crystal & space group & measured & theory & remark & calculated energy band gap [eV] \\
\hline
Al5As3Se3 & Pmm2 & - & evGW0 & - & 2.74 \\
monoclinic Ca2NdTaO6 & P21, no. 4 & - & HSE & 4f levels left out & 6.11 \\
zinc aluminate spinel & - & - & G0W0 with spin-orbit coupling & - & 7.20 \\
Tl3AsSe3 & R3m & band gap 1.3 eV & G0W0 with spin-orbit coupling & - & 1.26 \\